According to r2SCAN + spin-orbit coupling, Li2CaCdSb2 [Pmc2_1] has a spin-orbit-induced spin splitting in the valence band of 47 meV, a spin-splitting parameter α of the valence band of 0.99 eV Å and a CB spin splitting of 38 meV.